DFT results

We ran r²SCAN+rVV10 on GdCl2 (space group R3m, no. 160) and found that its mh* (ab plane) is 0.52 m_e and its hole effective mass along the c axis is 1.1 m_e. We ran r²SCAN+rVV10 on Rb3Li2PbCl9 (space group P-3m1) and found that its mh* (ab plane) is 2.0 m_e and its hole effective mass along the c axis is 36 m_e. We ran r²SCAN+U on FeGeF6 (space group P-1, no. 2) and found that its b-axis hole effective mass is 22 m_e. We ran r²SCAN+rVV10 on AgAuIn2S4 (space group I-42m) and found that its mh* (ab plane) is 0.77 m_e and its hole effective mass along the c axis is 0.85 m_e.